{"formula": "Pb(NH3)2Br2", "sg": "C2/m, no. 12", "xc": "r2SCAN+rVV10", "mean net atomic charge of Pb from Bader analysis [e]": 1.26, "mean net atomic charge of N from Bader analysis [e]": -1.18, "mean net atomic charge of H from Bader analysis [e]": 0.41, "mean net atomic charge of Br from Bader analysis [e]": -0.67}